Simulation summary

In2CS (space group I-42d, #122), +4.5% uniaxial strain along [110] by WC -> mean atomic volume 21 A^3/atom
PuTe (space group Pm-3m) by DFT-HSE06 -> magnetic moment per atom 3.0 Bohr magnetons per atom
ordered Hf0.8Zr0.2S2 (space group C2/m, #12), +3% shear strain between [010] and [001] by TASK -> theoretical min. direct gap 1.793 eV
C2N2O (space group Cmce, #64) by optPBE-vdW -> theoretical energy band gap 4.6 eV